r2SCAN predicts that cubic ZrOsIrGa (space group No. 216) has an energy above competing phases of 96 meV/atom.

r2SCAN predicts that NdPt3Cd2In3 (space group Amm2) has an energy above competing phases of 63 meV/atom and a states at Fermi level of 0.42 per eV per atom.